DFT results

Task: estimate the DFT-r2SCAN result for Zn3HgMgS5 in R3m, #160.
Answer: reciprocal of the direction-averaged inverse hole effective mass 0.551 m_0

Q: What does DFT-PBEsol give for KCu3SSe in P3m1?
A: The reciprocal of the direction-averaged inverse hole effective mass is 0.552 m_0, the arithmetic mean of the Voigt and Reuss shear moduli is 11.75 GPa, the E_Hill is 29.38 GPa, the elastic constant C11 is 47.12 GPa and the elastic constant C12 is 15.66 GPa.

Task: estimate the r2SCAN+D3(BJ) result for Sr2CdMoO6 in I4/m (remark: doubtful).
Answer: reciprocal of the direction-averaged inverse hole effective mass 4.097 m_0

Task: estimate the DFT-HSE06 result for PbSnMg2PAs3 in P1, #1.
Answer: reciprocal of the direction-averaged inverse hole effective mass 0.189 m_0 and energy of mixing ΔE_mix (reference states: Mg2Sn2PAs3 and Mg2Pb2PAs3, both in space group C2) 0.107 meV per atom

Task: estimate the DFT-r2SCAN result for ZrSrTeO6 in P312, #149.
Answer: reciprocal of the direction-averaged inverse hole effective mass 5.361 m_0

Task: estimate the r2SCAN+D3(BJ) result for TeSe3O8 in Ama2, #40 (remark: doubtful).
Answer: reciprocal of the direction-averaged inverse hole effective mass 1.465 m_0

Task: estimate the r2SCAN+D3(BJ) result for ordered BeTe0.5Se0.5 in Cmmm, #65.
Answer: reciprocal of the direction-averaged inverse hole effective mass 0.470 m_0, max. Γ phonon freq. (computed cell) 549.7 cm^-1 and energy of mixing ΔE_mix (reference states: BeSe and BeTe, both in space group P42/mnm) 21.56 meV per atom

Task: estimate the MVS result for Mg5HgO6 in Amm2.
Answer: reciprocal of the direction-averaged inverse hole effective mass 1.646 m_0

Task: estimate the r2SCAN+rVV10 result for CdZnIn4O8 in R3m (remark: doubtful).
Answer: reciprocal of the direction-averaged inverse hole effective mass 1.476 m_0

Task: estimate the r2SCAN+D4 result for MgAl2Se4 in I-42m.
Answer: reciprocal of the direction-averaged inverse hole effective mass 1.006 m_0 and total energy with respect to the P-42m structure 0.02 meV per atom

Task: estimate the TASK result for CrW2S4Se2 in P3m1, #156.
Answer: reciprocal of the direction-averaged inverse hole effective mass 1.053 m_0

Q: What does DFT-r2SCAN give for SnCdLi2TeSe3 in Cm, #8 (remark: doubtful)?
A: The reciprocal of the direction-averaged inverse hole effective mass is 0.470 m_0.

Task: estimate the mBJ result for Mg2CaS3 in P-3m1, #164.
Answer: reciprocal of the direction-averaged inverse hole effective mass 0.661 m_0

Task: estimate the DFT-PBEsol result for Ba3SeO6 in R-3, #148 (remark: doubtful).
Answer: reciprocal of the direction-averaged inverse hole effective mass 3.783 m_0

Q: What does DFT-PBEsol give for ZnMgCa4P2As2 in Cm, #8?
A: The reciprocal of the direction-averaged inverse hole effective mass is 0.457 m_0, the arithmetic mean of the Voigt and Reuss shear moduli is 33.30 GPa, the E_Hill is 82.50 GPa, the max. Γ phonon freq. (computed cell) is 369.6 cm^-1, the energy of mixing ΔE_mix (reference states: Ca2MgPAs and Ca2ZnPAs, both in space group Cmc21) is 4.277 meV per atom and the ν_H is 0.239.

Task: estimate the HSE06+D3(BJ) result for Al2InTe3 in C2/m, #12.
Answer: reciprocal of the direction-averaged inverse hole effective mass 0.398 m_0, arithmetic mean of the Voigt and Reuss shear moduli 15.33 GPa, E_Hill 38.80 GPa, max. Γ phonon freq. (computed cell) 432.4 cm^-1 and ν_H 0.265

Task: estimate the DFT-PBEsol result for BaMgBiH in P3m1.
Answer: reciprocal of the direction-averaged inverse hole effective mass 0.381 m_0, arithmetic mean of the Voigt and Reuss shear moduli 23.69 GPa, E_Hill 57.42 GPa, elastic constant C11 83.52 GPa and elastic constant C12 27.44 GPa

Q: What does rVV10 give for ordered Hf0.25Zr0.75Cl2 in R3m, #160?
A: The reciprocal of the direction-averaged inverse hole effective mass is 0.654 m_0, the arithmetic mean of the Voigt and Reuss shear moduli is 23.63 GPa, the E_Hill is 59.37 GPa, the elastic constant C11 is 133.3 GPa, the elastic constant C12 is 25.24 GPa and the elastic constant C13 is 14.39 GPa.

Q: What does DFT-r2SCAN give for NaRhTe2 in R3m?
A: The reciprocal of the direction-averaged inverse hole effective mass is 0.508 m_0.

Task: estimate the DFT-r2SCAN result for Rb2Ba2BiSb in P-4m2 (remark: doubtful).
Answer: reciprocal of the direction-averaged inverse hole effective mass 1.645 m_0

Task: estimate the SOGGA result for Mg2CuAlSe4 in I-42m.
Answer: reciprocal of the direction-averaged inverse hole effective mass 0.576 m_0, arithmetic mean of the Voigt and Reuss shear moduli 18.64 GPa, E_Hill 50.63 GPa, elastic constant C11 73.40 GPa and elastic constant C12 52.16 GPa

Q: What does DFT-r2SCAN give for ZrTi2Sr3O9 in P-3m1, #164 (remark: doubtful)?
A: The reciprocal of the direction-averaged inverse hole effective mass is 1.218 m_0.

Q: What does optB88-vdW give for CdN6 in C2, #5?
A: The reciprocal of the direction-averaged inverse hole effective mass is 2.143 m_0.

Task: estimate the HSE06+D3(BJ) result for ThMgIBr5 in Cm, #8.
Answer: reciprocal of the direction-averaged inverse hole effective mass 1.757 m_0, arithmetic mean of the Voigt and Reuss shear moduli 5.87 GPa, E_Hill 15.34 GPa, max. Γ phonon freq. (computed cell) 300.6 cm^-1, energy of mixing ΔE_mix (reference states: MgThI6 and MgThBr6, both in space group P-31m) 3.995 meV per atom and ν_H 0.308

Task: estimate the r2SCAN+D3(BJ)-ATM result for W2GaAlY2O12 in P-3, #147 (remark: doubtful).
Answer: reciprocal of the direction-averaged inverse hole effective mass 2.189 m_0

Task: estimate the DFT-r2SCAN result for InSc3BN5 in Imm2, #44.
Answer: reciprocal of the direction-averaged inverse hole effective mass 0.713 m_0

Task: estimate the TASK result for Pb4Cd2SeTe5 in P3m1.
Answer: reciprocal of the direction-averaged inverse hole effective mass 0.346 m_0

Q: What does DFT-PBEsol give for Al2Ca3Te6 in R3, #146?
A: The reciprocal of the direction-averaged inverse hole effective mass is 1.028 m_0, the arithmetic mean of the Voigt and Reuss shear moduli is 6.24 GPa, the E_Hill is 16.85 GPa, the elastic constant C11 is 30.22 GPa and the elastic constant C12 is 23.12 GPa.

Task: estimate the DFT-PBEsol result for In2GaNaCl6 in R-3, #148.
Answer: reciprocal of the direction-averaged inverse hole effective mass 0.995 m_0, arithmetic mean of the Voigt and Reuss shear moduli 5.98 GPa, E_Hill 16.28 GPa, ν_H 0.361 and speed of sound (longitudinal, polycrystalline) 2.802 km/s

Task: estimate the DFT-r2SCAN result for Li3NaRb2H6 in C2, #5.
Answer: reciprocal of the direction-averaged inverse hole effective mass 0.658 m_0 and max. Γ phonon freq. (computed cell) 1103 cm^-1

Task: estimate the BLYP result for MgCdZn2Se2S2 in C2.
Answer: reciprocal of the direction-averaged inverse hole effective mass 0.364 m_0, max. Γ phonon freq. (computed cell) 324.6 cm^-1 and energy of mixing ΔE_mix (reference states: MgCdZn2Se4 and MgCdZn2S4, both in space group I-42m) 2.616 meV per atom

Task: estimate the DFT-r2SCAN result for Sr3PBr3 in Pm-3m, #221.
Answer: reciprocal of the direction-averaged inverse hole effective mass 0.454 m_0